Simulation summary

HSE06 run on Cd2ZnS3 (Pmn21) finished: computed minimum direct energy gap = 2.311 eV
HSE06 run on Sr2PtAl (R3m), (11-20) surface, 6.5 Å film finished: computed VBM–CBM gap = 0.0 eV
r2SCAN run on β-W, cobalt at a substitutional site (Co_W) (14-fold site), substituted fraction x = 1/32 finished: near-Fermi-level density of states (DOS, window half-width ≈ 0.4 eV) = 0.419 states/eV per atom, near-EF spin polarization = -0.43 %, cell spin magnetic moment = 2.389 μ_B, maximum local spin moment = 1.855 μ_B
r2SCAN+SOC run on RuIr3 (P-6m2), copper substituting for iridium (Cu_Ir) (next to 12 Ir), substituted fraction x = 1/27 finished: near-Fermi-level density of states (DOS, window half-width ≈ 0.4 eV) = 1.003 states/eV per atom
HSE06 run on Cd3Zn2S5 (C2), (100) surface, thickness t = 13.4 Å finished: surface energy σ = 0.8 J/m2
optPBE-vdW run on TiAl3-type Pd3In (I4/mmm), Sc substituting for Pd (site 2 of 2), 1 in 24 (remark: doubtful: it includes the strain energy of another functional's geometry) finished: substitutional energy = -1.5 eV
LDA run on Mg2Pt3Al (Cmmm), cadmium substituting for magnesium (Cd_Mg) (site 3 of 3), substituted fraction x = 1/12 finished: near-Fermi-level density of states (DOS, window half-width ≈ 0.4 eV) = 0.244 states/eV per atom
r2SCAN run on LaAuPH (P3m1) finished: V/N = 18 Å^3/atom
r2SCAN run on Zr2Ir6B (Fm-3m) finished: formation energy = -0.9 eV atom⁻¹
r2SCAN run on PdNi2Ge2 (Pm) finished: a-axis length = 5.287 Å, b = 3.676 Å, cell parameter along the c axis = 6.915 Å, calculated density = 9.160 g/cm^3, mean NN distance = 2.398 Å, β angle of the conventional unit cell = 95.20 °
r2SCAN run on Ra2Sn (Fm-3m), neutral Ra vacancy, 24-atom cell finished: mean radial displacement of the defect's first coordination shell (positive outward) = 0.128 Å, maximum atomic displacement in the host lattice = 0.282 Å
optB86b-vdW run on Y2I3 (C2/m), titanium substituting for yttrium (Ti_Y) (9-fold site), substituted fraction x = 1/12 finished: cell spin magnetic moment = 1.001 μ_B, maximum local spin moment = 1.164 μ_B
MACE-MPA-0 (machine-learned potential) run on In2CrTeO8 (Cmmm) finished: minimum optical phonon frequency ω_min at the Γ point (imaginary modes negative) = 86.29 cm^-1
PET-OMat-S (machine-learned potential) run on Ca8CuNi3 (Pm) finished: G_Hill = 13.62 GPa, VRH-averaged elastic modulus E = 34.61 GPa, largest normal-mode wavenumber at the simulation cell's Brillouin-zone center = 209.9 cm^-1, ΔE_mix vs. Pnma Ca2Ni and Pnma Ca2Cu = -0.114 meV per atom, VRH Poisson's ratio = 0.271, polycrystalline P-wave velocity = 4.021 km s⁻¹
HSE06 run on Fe4CoAl, thin (110)-oriented layer, approximately 8 Å thick, with Sn on the outermost Al sites (remark: doubtful: the cells may be in different spin or electronic states, so their differences needn't come from the stated change) finished: near-Fermi-level density of states (DOS, window half-width ≈ 0.2 eV) = 0.336 states/eV per atom, near-EF spin polarization = -9.63 %
PET-OMat-S (machine-learned potential) run on Co5NiB2 (Pmn21), P substituting for B (site 2 of 2), 1 in 8 finished: substitutional energy = -0.3 eV